Computed values

ordered SrHf0.5Ti0.5O3(100) surface (I4/m, no. 87), 8.5 Å film | PBE | ionization potential: 6.01 eV
MgSnAs2 (R3m), (11-20) surface, 4.3 Å film | RPBE | ionization potential: 5.18 eV
Sb2SeTe2 (R3m), sheet, 1 layer | r2SCAN+D4 (remark: doubtful) | ionization potential: 5.58 eV
Ga2AlAs3(010) surface (Imm2, no. 44), 12.1 Å film | HSE06@PBE | ionization potential: 5.46 eV
orthorhombic MgGeN2(100) surface, 8.3 Å film | LDA | ionization potential: 4.96 eV
HfSe2, ultrathin sheet | PBE | ionization potential: 5.57 eV
ordered Hf0.5Zr0.5Se2 (C2/m, no. 12), ultrathin sheet, 2 layers | HSEsol | ionization potential: 6.00 eV
ordered GaP0.5As0.5(11-20) surface (R3m, no. 160), 7.8 Å film | LDA | ionization potential: 5.30 eV
W2S3Se (P2/m), sheet, 1 layer | rev-vdW-DF2 (remark: doubtful) | ionization potential: 5.94 eV
ordered Sc0.5Ga0.5N(11-20) surface (P3m1, no. 156), 8.4 Å film | PW91 | ionization potential: 4.43 eV
SnO2(0001) surface (P3121, no. 152), 6.3 Å film | PBE | ionization potential: 7.95 eV [measured: SnO2 (P42/mnm): ionisation energy = 7.9 eV (valence band maximum relative to vacuum)]
MgZn2O3, (010) surface slab, about 15 Å thick ({110} on the underlying cubic axes), with Cd for the outermost Zn | LDA | ionization potential: 5.77 eV
ordered Hf0.5Zr0.5O2, (001) surface slab, about 8 Å thick ({101} on the underlying tetragonal axes), with S for the outermost O | LDA | ionization potential: 7.08 eV
ordered Mg0.5Zn0.5S0.5Se0.5(11-20) surface (P3m1, no. 156), 8.1 Å film | LDA | ionization potential: 6.25 eV
GdCl3(0001) surface (P63/m, no. 176), 4.0 Å film | PBEsol | ionization potential: 8.15 eV
A-type Lu2O3 (P-3m1), (0001) surface, 17.2 Å film | PBE | ionization potential: 6.40 eV